First-principles data

VS (P-6m2); PBEsol; N(E) within ~0.2 eV of EF 0.717 states/eV per atom; Fermi-surface average of vF 3.632 10⁵ m/s
MgIrZn2O6 (R3); MS-PBEl; N(E) within ~0.4 eV of EF 0.545 states/eV per atom
Al2 Rh1 Ru2 Ta1 (P4mm), neutral Ru vacancy (site 4 of 4), pure-element reservoirs, 48-atom supercell; r²SCAN (remark: doubtful); ΔEf 1.57 eV
CsAlTe2 (I4/mcm), (100) surface, 9.0 Å film; HSE06; calculated minimum direct energy gap 3.275 eV
Ge1 Pt1 Zr1 (010) surface (Pnma), thickness t = 7.9 Å; r²SCAN; N(E) within ~0.2 eV of EF 0.629 states/eV per atom
Ti5Ge2Bi (Fmmm), Zn substituting for Ge, 1 in 8; HSE06; N(E) within ~0.4 eV of EF 0.711 states/eV per atom
C1 In2 Ti4 (I4_1/amd), Zr incorporated on the Ti sublattice (13-fold site), substitution level 1/16; PBEsol; N(E) within ~0.4 eV of EF 0.761 states/eV per atom
RuPt (R-3m), (11-20) surface, 6.8 Å film; PBEsol; electron work function 4.99 eV
Ba1 Be1 H1 P1 (P3m1); r2SCAN+D4; formation energy from the elements -0.83 eV per atom
Hf2 N4 Nb1 Zr1 (Pmm2), neutral Nb antisite on the Zr site, simulation box of 32 atoms; r²SCAN; N(E) within ~0.4 eV of EF 0.311 states/eV per atom
Cd1 Mg2 S2 Se1 (Cmc2_1), Sb incorporated on the Mg sublattice, substitution level 1/12; HSE06; substitution energy E_sub 4.46 eV
O4 Sc1 V1 (Cmcm), Sn incorporated on the vanadium sublattice, substitution level 1/6; r²SCAN; cell spin magnetic moment 1 μ_B; largest local magnetic moment (spin contribution) 0.370 μ_B
CaRu2O6 (P-31m); r²SCAN; lattice constant a 5.211 Å; unit cell dimension c 4.786 Å
Ag1 P2 S6 V1, Zn incorporated on the P sublattice in a sheet, substitution level 1/4; PET-OMat-S (machine-learned potential) (remark: not the ground state); substitution energy E_sub 1.03 eV
Cd5 Hg2 Se7 (P1), neutral Hg antisite on the Se site (site 5 of 7), pure-element reservoirs, 28-atom supercell; r²SCAN; ΔEf 3.18 eV
Ge2 Sn1 (100) surface (I-4m2), 4.2 Å slab, dangling bonds saturated with H; PBEsol; electron affinity 3.72 eV